Simulation summary

When N interstitial at the (111) intrinsic stacking fault in Ru in Fm-3m, cubic is calculated with PBEsol on rescaled r2SCAN geometries (VASP) (remark: not checked against measurements), the segregation energy at the lowest-energy site in the fault (negative = bound) is 1.029 eV and the E_seg at the most stable site near the fault, negative for binding is 0.101 eV.

We ran rev-vdW-DF2 on Co/Si-terminated CoSi(100) with one Co atom 0.1 Å below the surface replaced by Pt (remark: this method missed its lab check on pure metals) and found that its energy of the impurity at this site relative to the same kind of site 4.3 Å deep (negative means more stable here) is -1.30 eV.